Computed values

Task: estimate the harmonic transition-state theory on RPBE//rev-vdW-DF2 result for the loss of one H atom from adsorbed HCOOH to the Ru(10-15) surface, leaving HCOO* and H*, at a C2H5 precoverage of 5.9 per nm² (in-plane cell area 1.35 nm²) (remark: the layer rearranges into a lower form than its reference; the layer rearranges into a higher form than its reference, and a lower one may exist; the layer has a lower arrangement that the search missed; the search may have missed a lower arrangement of the layer).
Answer: log10 of the reverse reaction rate per site in s⁻¹ at unit coverages and 300 °C 4.5

Task: estimate the DFT-r2SCAN result for an O atom (bonded to 4 In; 2.94 Å from the defect) at an O vacancy (charge 0; the missing O was bonded to 3 In; nearest metals In at 1.8 Å, In at 2.0 Å, In at 2.5 Å, Zn at 3.4 Å and Ga at 3.5 Å) in amorphous oxide with a metal composition of In:Ga:Zn = 2:3:1 (remark: such values missed their lab check; a learned potential made the glass).
Answer: ¹⁷O NMR quadrupolar coupling parameter C_Q 3.93 MHz and asymmetry parameter of the nuclear quadrupole interaction 0.31

Q: What does optB88-vdW//rev-vdW-DF2 give for the reaction Cu(CH3N(CH3)CH2C(CH3)O)(dmap)* → Cu(dmap)* + CH3N(CH3)CH2C(CH3)O* on Al/Cu-terminated θ-CuAl2(101) (dmap: 1-dimethylamino-2-propoxide) (remark: the same calculation in rev-vdW-DF2 missed its lab check; a bond is so stretched that an adsorbate may be little more than its pieces)?
A: The activation barrier relative to the adsorbed reactant is 0.34 eV.

Task: estimate the optB88-vdW//rev-vdW-DF2 result for the reaction Si3H8* → SiH3SiH2SiH2* + H* on Si-terminated Mo3Si(110) precovered with 14.8 F per nm² (1.35 nm² cell) (remark: the same calculation in rev-vdW-DF2 missed its lab check on clean surfaces' barriers; the surface itself rearranges; the layer rearranges into a lower form than its reference; the layer has a lower arrangement that the search missed; counts from the reactant's rearranged layer; the top may be too high, as its layer is in a higher form than the reactant's; may include a further rebuilding of the surface).
Answer: E_a,rev (from separately adsorbed products) 0.89 eV